Calculated properties

Task: estimate the r2SCAN+rVV10 result for NO₆Cl [C2/c, #15].
Answer: density 2.39 g/cm³
Measurements on it find a density of 2.22 g/cm³ (solid).

Q: What does r2SCAN give for ordered Cs₁.₅Na₀.₅BeH₄ [P3̄m1, #164]?
A: The ab-plane hole mass is 6.7 m_0 and the m_h* along c is 0.81 m_0.